the dissociative attachment process e + SeO2Br2 → O⁻ + SeOBr2 in the gas phase was studied in PBE0-D3(BJ)//ωB97X-D3(BJ) (remark: not checked against measurements), where its thermodynamic threshold (T = 0 K) equals 0.84 eV.
the gas-phase ion-pair formation e⁻ + SnMe(OH) → Sn(OH)⁺ + CH3⁻ + e⁻ was studied in CCSD(T)//ωB97X-D3(BJ) (remark: not checked against measurements), where its thermodynamic threshold (T = 0 K) equals 9.13 eV.
the gas-phase dissociative ionization e⁻ + Ge(vinyl)4 → Ge(vinyl)3 + C2H3⁺ + 2 e⁻ was studied in ωB97M-V//ωB97X-D3(BJ) (remark: not checked against measurements), where its thermodynamic threshold (T = 0 K) equals 12.12 eV.
Within B2GP-PLYP-D3(BJ)//ωB97X-D3(BJ), the process e⁻ + Ru(CO)3(PH3) → Ru(CO)2(PH3)⁻ + CO (DEA, gas phase) (remark: not checked against measurements) is found to have a thermodynamic threshold (T = 0 K) of 0.53 eV.
Cl-atom loss on electron ionization of gaseous AlCl(OSiH3) (products: Al(OSiH3)⁺ + Cl + 2 e⁻) was studied in PBE0-D3(BJ)//ωB97X-D3(BJ) (remark: not checked against measurements), where its thermodynamic threshold (T = 0 K) equals 11.89 eV.
Br-atom loss on electron ionization of gaseous BCl2Br (products: BCl2⁺ + Br + 2 e⁻) was studied in CCSD(T)//ωB97X-D3(BJ) (remark: not checked against measurements), where its thermodynamic threshold (T = 0 K) equals 11.58 eV.
Within PBE0-D3(BJ)//ωB97X-D3(BJ), the gas-phase dissociative electron attachment e⁻ + NiH(dmap) → NiH⁻ + dmap (dmap: 1-dimethylamino-2-propoxo) (remark: not checked against measurements; a ground state's spin is unsure) is found to have a thermodynamic threshold (T = 0 K) of 3.07 eV.
the gas-phase dissociative electron attachment e⁻ + TiCl3(StBu) → TiCl3⁻ + StBu was studied in PBE0-D3(BJ)//ωB97X-D3(BJ) (remark: not checked against measurements), where its thermodynamic threshold (T = 0 K) equals 0.67 eV.
the gas-phase dissociative electron attachment e⁻ + RhMe(CO)4 → Rh(CO)4 + CH3⁻ was studied in B2GP-PLYP-D3(BJ)//ωB97X-D3(BJ) (remark: not checked against measurements), where its thermodynamic threshold (T = 0 K) equals 2.14 eV.
the gas-phase electron-impact dissociative ionization CoOBr2 + e⁻ → Br⁺ + CoOBr + 2e⁻ was studied in PBE0-D3(BJ)//ωB97X-D3(BJ) (remark: not checked against measurements; the double hybrid and the other functionals disagree), where its thermodynamic threshold (T = 0 K) equals 13.07 eV.
the gas-phase dissociative ionization e⁻ + AsH(SiH3) → AsH⁺ + SiH3 + 2 e⁻ was studied in r2SCAN-D4//ωB97X-D3(BJ) (remark: not checked against measurements), where its thermodynamic threshold (T = 0 K) equals 12.32 eV.
the ionizing electron–SiF4(NH3) collision producing SiF4 + NH3⁺ + 2e in the gas phase was studied in r2SCAN-D4//ωB97X-D3(BJ) (remark: not checked against measurements), where its thermodynamic threshold (T = 0 K) equals 10.29 eV.
F-atom loss on electron ionization of gaseous NbF5(OH2) (products: NbF4(OH2)⁺ + F + 2 e⁻) was studied in r2SCAN-D4//ωB97X-D3(BJ) (remark: not checked against measurements), where its thermodynamic threshold (T = 0 K) equals 12.69 eV.
the gas-phase ion-pair formation e⁻ + CH3CF2 → CH3CF⁺ + F⁻ + e⁻ (parent molecule: 1,1-difluoroethyl radical) was studied in CCSD(T)//ωB97X-D3(BJ) (remark: not checked against measurements), where its thermodynamic threshold (T = 0 K) equals 10.28 eV.
Within PBE0-D3(BJ)//ωB97X-D3(BJ), the gas-phase dissociative electron attachment e⁻ + Ta(allyl)Cl4 → Ta(allyl)Cl3⁻ + Cl (remark: not checked against measurements) is found to have a thermodynamic threshold (T = 0 K) of 1.08 eV.
the gas-phase dissociative ionization e⁻ + MoOCl → MoCl + O⁺ + 2 e⁻ was studied in B2GP-PLYP-D3(BJ)//ωB97X-D3(BJ) (remark: not checked against measurements), where its thermodynamic threshold (T = 0 K) equals 20.05 eV.
Within ωB97M-V//ωB97X-D3(BJ), the gas-phase dissociative ionization e⁻ + TaMeCl → TaCl + CH3⁺ + 2 e⁻ (remark: not checked against measurements; includes a large, rough spin-orbit shift; a ground state's spin is unsure) is found to have a thermodynamic threshold (T = 0 K) of 12.61 eV.
the gas-phase dissociative electron attachment e⁻ + LaMe2(OH) → LaMe2 + OH⁻ was studied in PBE0-D3(BJ)//ωB97X-D3(BJ) (remark: not checked against measurements), where its thermodynamic threshold (T = 0 K) equals 3.54 eV.
Within B2GP-PLYP-D3(BJ)//ωB97X-D3(BJ), the gas-phase dissociative ionization e⁻ + GeMe2(NMe2) → GeMe(NMe2)⁺ + CH3 + 2 e⁻ (remark: not checked against measurements) is found to have a thermodynamic threshold (T = 0 K) of 9.19 eV.
Within ωB97M-V//ωB97X-D3(BJ), the gas-phase dissociative ionization e⁻ + WOCl4(PMe3) → WCl4(PMe3) + O⁺ + 2 e⁻ (remark: not checked against measurements) is found to have a thermodynamic threshold (T = 0 K) of 19.03 eV.
Within PBE0-D3(BJ)//ωB97X-D3(BJ), dissociative electron capture by gaseous Ta(CF3)Cl4 to give Ta(CF3)Cl3⁻ and atomic chlorine (remark: not checked against measurements) is found to have a thermodynamic threshold (T = 0 K) of 1.50 eV.
the gas-phase dissociative ionization e⁻ + GaCl2(SMe) → GaCl2⁺ + SMe + 2 e⁻ was studied in r2SCAN-D4//ωB97X-D3(BJ) (remark: not checked against measurements), where its thermodynamic threshold (T = 0 K) equals 11.43 eV.
the gas-phase dissociative electron attachment e⁻ + Si(iPr)F2 → Si(iPr)F + F⁻ was studied in CCSD(T)//ωB97X-D3(BJ) (remark: not checked against measurements), where its thermodynamic threshold (T = 0 K) equals 1.87 eV.
the gas-phase dissociative electron attachment e⁻ + Htriaz → CH3CHNNNHCH(CH3)2⁻ + CH3 (parent molecule: 1,3-diisopropyltriazene) was studied in r2SCAN-D4//ωB97X-D3(BJ) (remark: not checked against measurements), where its thermodynamic threshold (T = 0 K) equals 2.03 eV.
the gas-phase electron-impact dissociative ionization PCl2(SH) + e⁻ → Cl⁺ + PCl(SH) + 2e⁻ was studied in r2SCAN-D4//ωB97X-D3(BJ) (remark: not checked against measurements), where its thermodynamic threshold (T = 0 K) equals 16.23 eV.
the gas-phase ion-pair dissociation e⁻ + MoOCl4 → MoCl4⁺ + O⁻ + e⁻ was studied in CCSD(T)//ωB97X-D3(BJ) (remark: not checked against measurements; some of this molecule's thresholds have a large triples correction), where its thermodynamic threshold (T = 0 K) equals 12.23 eV.
the dissociative attachment process e + CoH(CO)3 → H⁻ + Co(CO)3 in the gas phase was studied in B2GP-PLYP-D3(BJ)//ωB97X-D3(BJ) (remark: not checked against measurements; the double hybrid and the other functionals disagree; spin-contaminated), where its thermodynamic threshold (T = 0 K) equals 2.97 eV.
Within B2GP-PLYP-D3(BJ)//ωB97X-D3(BJ), Cl-atom loss on electron ionization of gaseous CCl3O (products: COCl2⁺ + Cl + 2 e⁻) (parent molecule: trichloromethoxy radical) (remark: not checked against measurements) is found to have a thermodynamic threshold (T = 0 K) of 10.69 eV.
Within r2SCAN-D4//ωB97X-D3(BJ), the gas-phase dissociative electron attachment e⁻ + Ti(NMe2)3 → Ti(NMe2)2 + NMe2⁻ (remark: not checked against measurements) is found to have a thermodynamic threshold (T = 0 K) of 3.01 eV.
the gas-phase dissociative ionization e⁻ + SiCl2(PMe3) → SiCl2 + PMe3⁺ + 2 e⁻ was studied in r2SCAN-D4//ωB97X-D3(BJ) (remark: not checked against measurements), where its thermodynamic threshold (T = 0 K) equals 8.74 eV.
the gas-phase electron-impact dissociative ionization WClBr4 + e⁻ → Cl⁺ + WBr4 + 2e⁻ was studied in r2SCAN-D4//ωB97X-D3(BJ) (remark: not checked against measurements), where its thermodynamic threshold (T = 0 K) equals 15.84 eV.
the gas-phase ion-pair formation e⁻ + GaMe(O2CH) → GaMe⁺ + O2CH⁻ + e⁻ was studied in r2SCAN-D4//ωB97X-D3(BJ) (remark: not checked against measurements), where its thermodynamic threshold (T = 0 K) equals 7.64 eV.